rVV10 gives antifluorite Be2B [Fm-3m] an isotropic shear modulus of 115 GPa, an isotropic Young's modulus of 273 GPa, an isotropic Poisson's ratio of 0.191, an elastic constant C11 of 263 GPa, an elastic constant C12 of 89.3 GPa and an elastic constant C13 of 89.3 GPa. When it is measured, the shear modulus is 123 GPa (ceramic, ultrasonic velocity). LAK predicts that Ag3VO4 [C2/c] has an energy of formation of -1.42 eV/atom.